DFT results

Q: What does AM05 give for PtPd3Si4 in Pm (+3.6% biaxial strain in the (010) plane, other dimensions held)?
A: The calculated band gap is 0.00 eV.

Task: estimate the rev-vdW-DF2 result for Sn<sub>3</sub>Ge<sub>2</sub>C in P3m1 (biaxially strained by -1.2% in the (0001) plane).
Answer: calculated band gap 0.00 eV

Task: estimate the GFN1-xTB (tight binding) result for GeSi3C4 in P3m1 (+1.5% uniaxial strain along [0001]).
Answer: calculated band gap 2.57 eV

Q: What does HSEsol give for a sheet of MoSeTe (+1.2% biaxial strain in its plane)?
A: The calculated band gap is 1.81 eV.

Q: What does HSE06@PBE give for a 2D form of CdZnCl<sub>4</sub> (strained +3.6% along both in-plane axes)?
A: The calculated band gap is 5.10 eV.

Q: What does GW (G0W0 from PBE) give for RbAgSe in F-43m?
A: The calculated band gap is 0.88 eV.

Task: estimate the PBE+D3(BJ) result for 4H-germanium in P6<sub>3</sub>/mmc (at 8 GPa).
Answer: calculated band gap 0.23 eV

Task: estimate the GW (G0W0 from PBE) result for NaLiClBr in R3m (at 0.5 GPa).
Answer: calculated band gap 7.06 eV

Q: What does HSE03 give for a 2D form of Sb<sub>6</sub>STe<sub>8</sub>?
A: The calculated band gap is 0.82 eV.

Q: What does PBE0 give for Ga<sub>5</sub>NP<sub>3</sub>As in Imm2?
A: The calculated band gap is 1.93 eV.

Task: estimate the PBE result for In<sub>5</sub>PAs<sub>2</sub>Sb<sub>2</sub> in R3m (biaxially strained by +2% in the (0001) plane).
Answer: calculated band gap 0.00 eV

Q: What does RPBE give for Hf<sub>3</sub>GeSi<sub>2</sub>N<sub>8</sub> in Pm?
A: The calculated band gap is 2.06 eV.